crystalline Pt gate on HfO2, with 4.5 O/nm² at the interface by r2SCAN (remark: a learned potential made the glass) → Φm,vac (separated metal slab) 6.558 eV, unrelaxed W_sep 1.785 J m-2
Si_Ga substitutional defect at the interface between NiAl(001) and GaAs(001), 1.56×10¹⁴ per cm² by HSE06 (remark: a lone dopant may differ; an idealized interface; the same calculation in r2SCAN failed its lab check on Si and Ge) → site energy when replacing gallium in the interior of GaAs, with the main interface site taken as zero 0.86 eV, site energy w.r.t. the main interface site (substituting for Ga, 4th GaAs atomic layer) 0.30 eV, ΔE (substituting for Ga in GaAs atomic layer 2, relative to the main interface site) 0.00 eV
Ca(111)/CuAl2-type W2B(101) interface by r2SCAN+rVV10 → W_sep 2.69 J m-2, work of adhesion (capped at twice the metal surface energy) 1.12 J m-2, contact angle θ 0 deg, interfacial distance 2.16 Å
Au(001)/Ga2O3(100) (β-gallia type) interface by r2SCAN+rVV10 with HSE06 band edges → Ec − EF at the interface 0.99 eV; vs experimental value: Au on Ga2O3 (β): Schottky barrier for electrons 1.71 eV (single crystal, (010) face, 300 K, inhomogeneous barrier, internal photoemission)
trigonal ZrS2(0001) grown on tetragonal NiF2(100) by r2SCAN+rVV10 → W_sep 0.26 J m-2, shortest nearest-neighbour distance across the interface 2.97 Å, interface dipole Δ -0.47 eV
Re(0001)/rock salt-type TiN(110) interface by r2SCAN+rVV10 → W_sep 4.03 J m-2, work of adhesion (capped at twice the metal surface energy) 4.03 J m-2, contact angle θ 75 deg, interfacial distance 2.03 Å
VCoSi deposited on AlGaN2(0001) by r2SCAN with HSE06 band edges (remark: this method failed its lab check) → Ec − EF at the interface 1.58 eV, EF − Ev at the interface 2.61 eV
Ca5Ge3 deposited on Si(111) by r2SCAN → areal energy density of the interface 0.39 J m-2
La0.5Y0.5ScO3–K0.5Ag0.5TaO3 heterointerface, coherently strained to (001)-oriented K0.5Ag0.5TaO3 by a dielectric-dependent hybrid + spin-orbit coupling (remark: this method failed a lab check: barrier for electrons) → barrier height for electrons going from the first layer to the second layer -2.452 eV
interface between Tm0.9Ga0.1O1.5 and GaN by dielectric-dependent PBE0 (remark: a learned potential made the glass; 4f levels left out) → computed electronic band gap of the insulating layer 5.662 eV
Ag(001)/rock salt-type TiN(001) interface by r2SCAN+rVV10 → W_sep 1.31 J m-2, work of adhesion (capped at twice the metal surface energy) 1.31 J m-2, contact angle θ 89 deg, interfacial distance 2.65 Å
ZrBi deposited on 4H-SiC(0001) by r2SCAN with HSE06 band edges (remark: this method failed its lab check) → Ec − EF at the interface 1.29 eV, EF − Ev at the interface 1.85 eV
AlGaAs (Al fraction 0.4375)–In0.25Ga0.75As0.3125P0.6875 heterointerface, coherently strained to (001)-oriented GaAs by HSE06 + spin-orbit coupling → barrier height for electrons going from the first layer to the second layer -0.224 eV, barrier height for holes going from the first layer to the second layer 0.016 eV, computed Eg(first layer) 1.916 eV, computed Eg(second layer) 1.708 eV
Ir(001) on ZnO(10−10) (wurtzite structure) by r2SCAN+rVV10 → interfacial distance 2.05 Å
Os deposited on 6H-SiC(000-1) by r2SCAN → areal energy density of the interface 2.01 J m-2
P-1 HfZrO4(001) on Im-3m Mo(100) by r2SCAN+rVV10 (remark: this method missed its lab check) → out-of-plane static dielectric constant of the film 15.4
hexagonal MoSe2(0001) grown on monoclinic Al2O3(100) by r2SCAN+rVV10 → W_sep 0.40 J m-2, shortest nearest-neighbour distance across the interface 3.20 Å, interface dipole Δ -0.11 eV
crystalline CuZn gate on HfO2, with 7 O/nm² at the interface by r2SCAN (remark: a learned potential made the glass; this method failed its lab check) → effective workfunction Φ_eff 4.841 eV
cubic LaPd3(100) grown on cubic AlP(110) by r2SCAN+rVV10 (remark: this method failed a lab check: work of separation) → W_sep 2.53 J m-2
AuZr gate on Al2O3 by r2SCAN (remark: a learned potential made the glass) → Φm,vac (separated metal slab) 3.663 eV, unrelaxed W_sep 2.008 J m-2
Pnma LaYO3(100) on R32 Ga7Te10(01-12) by r2SCAN+rVV10 → W_sep 0.79 J m-2, shortest nearest-neighbour distance across the interface 1.83 Å, interface dipole Δ -0.62 eV
Pt substituting for Ti at the TiSi(010)/Si(110) interface, 1.59×10¹⁴ per cm² by r2SCAN (remark: another sort of site lies lower; a nearly equal site gives another shift; an idealized interface; this method failed its lab check) → electron Schottky barrier height 0.26 eV, φB,p 0.52 eV
Pm-3m TiRu(110) on F-43m InP(110) by r2SCAN+rVV10 (remark: this method failed a lab check: work of separation) → W_sep 2.65 J m-2
CoIn2 deposited on β-Ga2O3(100) by r2SCAN → areal energy density of the interface 1.01 J m-2